fluorinated α-Al2O3 (0001) surface with an F coverage of 10.2 nm⁻², reaction Al(OiPr)2* + F* + iPrOH(g) → Al(OiPr)3* + HF(g) at a top Al atom (originally bonded to 3 F and 3 O), rebuilt surface, 1.37 nm² simulation cell by ωB97M-V//r²SCAN+rVV10 (remark: not checked against measurements; the surface has many rebuilt forms, and lower ones may exist) -> reaction energy for uptake of the ligand -0.04 eV